Calculated properties

formula, space group, functional, ΔEf [eV per atom], expt.
(PCl4)(ICl2), P-421m, r²SCAN+rVV10, -0.71, -
AlLiMn2, #225, r2SCAN, -0.13, -
lead sesquioxide, #161, optB86b-vdW, -1.05, Pb2O3 (P21/c): formation enthalpy = -491.7 kJ/mol (298 K)
Co3Mn2Th, #191, r2SCAN, -0.07, -
VMnCoB2, Imm2, r2SCAN, -0.49, -
Sc2GaN3, Cmc21, r2SCAN, -1.47, -
ZrNi2Cu, Cmcm, r2SCAN, -0.30, -
Cl8Ni3, #164, r2SCAN, -0.71, -
ClP4Tl, #11, r²SCAN+rVV10, -0.35, -
I6KRe, #2, r²SCAN+rVV10, -0.41, -
H7Mg2Mn, #42, PBE, -0.18, -
MgIn2Cl4, I-42d, PBE, -1.26, -
Ba3InS4Cl, I4/mcm, r²SCAN+rVV10, -2.14, -
As3Y7, #186, r2SCAN, -1.02, -
F6PaTl, #67, r2SCAN, -3.59, -
Fe2GeN3, #9, r2SCAN, -0.12, -
CsF2N3P2, #157, r²SCAN+rVV10, -1.57, -
MnAl2Te4, I-42m, r2SCAN, -0.57, -
MgNb5Zr2, #123, r2SCAN, 0.03, -
iron(II) oxide, #15, r²SCANh, -1.46, FeO (Fm-3m): formation enthalpy = -272 kJ/mol
CoMn2Pt4, #10, r2SCAN, -0.49, -
half-Heusler LiMgSb, #216, PBE, -0.39, -
AsPtY, #216, r2SCAN, -1.26, -
Al2Co5Mn3, #87, r2SCAN, -0.31, -
O11PU2V, #119, r2SCAN, -2.84, -
IrSbP, P21/c, r2SCAN, -0.64, -
LiNaO6P2, #1, HSE06, -2.33, -
CsNa4Pt, #140, r2SCAN, -0.03, -
BF6Na, #2, r2SCAN, -2.38, -
LiLa4AuO8, Cmmm, r2SCAN, -2.98, -
Ag5Ba, #191, r2SCAN, -0.16, -
I9La, #167, r²SCAN+rVV10, -0.58, -